Calculated properties

Crystal; Space group; Functional; Mean atomic volume [Å^3/atom]
CuCNSe; P63mc; r2SCAN; 19.5